DFT results

- stishovite (silicon dioxide) [P42/mnm]: MS2 (remark: doubtful: it includes the strain energy of another functional's geometry) energy difference ΔE with respect to the Pna21 phase 74.36 meV/atom